First-principles data

Compound & Space group & System & Method & Result \\
\hline
orthorhombic W2IrAg & #25 & at 4 GPa & DFT (LDA) & density of states within about 0.2 eV of the Fermi level 0.667 states/eV per atom; mean Fermi velocity 3.963 10⁵ m/s \\
MoCo4Al5 & P4/mmm & +1.2% biaxial strain in the (001) plane & DFT-r2SCAN & density of states within about 0.2 eV of the Fermi level 0.581 states/eV per atom; energy relative to the unstrained cell 3.382 meV/atom; mean in-plane stress, positive in tension 3.825 GPa \\